Simulation summary

Within PBEsol, BaCa₄Sr₂ in #156 is found to have a DOS near EF (about ±0.4 eV) of 1.423 states/eV per atom.
Y2Zr2N3 in P-1 was studied in PBEsol, where its DOS near EF (about ±0.4 eV) equals 0.389 states/eV per atom.
SrRh2Sn2 in P4/nmm was studied in AM05, where its DOS near EF (about ±0.4 eV) equals 0.593 states/eV per atom.
The point defect Ga_B in B₂Pd₁₃ in #2 (on 1 of 4 sublattice sites) was studied in PBEsol, where its DOS near EF (about ±0.4 eV) equals 1.062 states/eV per atom.
The point defect Cᵢ⁰ in Ca₄Sr₃Zn in #123 (32-site supercell) was studied in LDA, where its DOS near EF (about ±0.4 eV) equals 1.031 states/eV per atom.
Mo substituting for V in Nb2V3Al in R-3m (1 in 12) was studied in r2SCAN, where its DOS near EF (about ±0.4 eV) equals 0.992 states/eV per atom.
Within SG4, PdSbSr in #109 is found to have a DOS near EF (about ±0.4 eV) of 0.453 states/eV per atom.
Within SOGGA, the point defect Hᵢ⁰ in ordered W₁.₅Mo₀.₅C in #10 (36-site supercell) is found to have a DOS near EF (about ±0.4 eV) of 0.505 states/eV per atom.
A neutral O vacancy in LaCu2BiO2Te2 in P4mm (32-atom cell) was studied in PBEsol (remark: doubtful: the average over energy may be far from the value at the Fermi level itself, and can even change the other way), where its DOS near EF (about ±0.4 eV) equals 0.092 states/eV per atom.
Within SG4, Hf substituting for Ta (15-fold site) in Ta3AlC in Cmcm (5.56% Hf) is found to have a DOS near EF (about ±0.4 eV) of 0.396 states/eV per atom.
Ir₅Nb₃Ta in #44 was studied in r2SCAN (remark: doubtful: the cells may differ in a second way, such as a distortion that only some of them made, so their differences needn't come from the stated change), where its DOS near EF (about ±0.4 eV) equals 0.581 states/eV per atom and its alloy formation enthalpy from the I4/mmm parent compounds Ta₄Ir₅ and Nb₄Ir₅ equals -2.684 meV per atom.
Within optB86b-vdW, Zr2Si in I4/mcm is found to have a DOS near EF (about ±0.4 eV) of 0.601 states/eV per atom.
Co substituting for Rh in CrRh2Pt in P4/mmm (1 in 16) was studied in r2SCAN (remark: doubtful), where its DOS near EF (about ±0.4 eV) equals 1.006 states/eV per atom, its spin polarization P close to the Fermi level equals 34.80 %, its total magnetic moment per cell equals 17.66 μB and its max. atomic spin moment ms equals 2.889 μB.
Within r2SCAN, the point defect Ta_Nb⁰ (site 2 of 7) in ordered Ta₀.₀₆₂₅Nb₀.₉₃₇₅ in #65 (32-site supercell) is found to have a DOS near EF (about ±0.4 eV) of 1.381 states/eV per atom.
Within r2SCAN, the point defect V_S⁰ (site 2 of 2) in CS₄Se₃Y₈ in #166 (32-site supercell) is found to have a DOS near EF (about ±0.4 eV) of 0.370 states/eV per atom.
The point defect In_Zn (8-fold site) in CaCu₂Zn₉ in #191 (on 1 of 27 sublattice sites) was studied in r2SCAN, where its DOS near EF (about ±0.4 eV) equals 0.232 states/eV per atom.
Within PBEsol, the point defect V_Sn⁰ in FeRuSnZr in #216 (32-site supercell) is found to have a DOS near EF (about ±0.4 eV) of 0.986 states/eV per atom, a spin polarization P close to the Fermi level of -23.10 %, a total magnetic moment per cell of 2.097 μB and a max. atomic spin moment ms of 0.667 μB.
The point defect Ta_Y (13-fold site) in AuIr₃Y₄ in #123 (25% Ta-doped) was studied in WC, where its DOS near EF (about ±0.4 eV) equals 0.643 states/eV per atom.
The point defect Li_Pd (site 1 of 3) in Ba₄CuPd₃ in #25 (on 1 of 12 sublattice sites) was studied in PBEsol, where its DOS near EF (about ±0.4 eV) equals 0.542 states/eV per atom.
Within rVV10, the point defect Se_Te (5-fold site) in CoTaTe₂ in #14 (on 1 of 16 sublattice sites) is found to have a DOS near EF (about ±0.4 eV) of 0.765 states/eV per atom.
Ga₂PtZr in #62 was studied in PBEsol, where its DOS near EF (about ±0.4 eV) equals 0.255 states/eV per atom.
The point defect Sb_Sn in SnTe₂ in #139 (on 1 of 10 sublattice sites) was studied in r2SCAN+rVV10, where its DOS near EF (about ±0.4 eV) equals 0.512 states/eV per atom.
Within LDA, Ba4N2F in R-3m is found to have a DOS near EF (about ±0.4 eV) of 0.269 states/eV per atom.
Within optB88-vdW, ScGe in Pnma is found to have a DOS near EF (about ±0.4 eV) of 0.525 states/eV per atom.